{"compound": "tetragonal intermetallic AgCo₄", "space_group": "I4/m, No. 87", "system": "(001) plane strained biaxially by +3%, remaining dimensions unchanged", "method": "DFT (LDA)", "average DOS within approximately ±0.2 eV of the Fermi level [states/eV per atom]": 1.063, "spin polarization near the Fermi level [%]": -69.04, "max. atomic spin moment ms [Bohr magnetons]": 1.669}